Sc3BiTe2 [I4/mmm, No. 139], (110) surface, 11.7-Å-thick slab
functional: r2SCAN+SOC
WF: 3.53 eV

Sc5GeTe4 [I4/m, No. 87], (100) surface, 9.1-Å-thick slab
functional: DFT-LDA
remark: doubtful: it includes the strain energy of another functional's geometry
surface energy: 0.97 J m-2